Computed values

At the DFT-r2SCAN level, Si3N4 (silicon nitride) (P31c) (α-Si3N4 structure type, shear on the (0001) plane along [-12-10], all other stress components relaxed) (remark: the indices depend on the axes' setting, which may be turned 180° about c from the usual one) shows a distance between the Si-N neighbours that the load stretches most (at 17.5% shear strain) of 1.777 Å, a distance between the Si-N neighbours that the load stretches most (at 21% shear strain) of 1.790 Å, a distance between the Si-N neighbours that the load stretches most (at 24.5% shear strain) of 1.803 Å, a distance between the Si-N neighbours that the load stretches most (at 28% shear strain) of 1.816 Å, a distance between the Si-N neighbours that the load stretches most (at 29.8% shear strain) of 1.822 Å and a distance between the Si-N neighbours that the load stretches most (at 30.6% shear strain) of 1.823 Å.